First-principles data

crystal, case, functional, remark, formation energy (charge +2) [eV], formation energy (charge +1) [eV], formation energy (charge 0) [eV], formation energy (charge -1) [eV], formation energy (charge -2) [eV]
V_N near the Si3N4/GaN(1-100) interface, "1.6 Å into the GaN from interface 2, at a site bonded to 4 Ga, Fermi level at the VBM of GaN, against N2 molecules", HISS, one site in one model; not checked against measurements, -0.37, 0.74, 4.12, 7.51, 12.15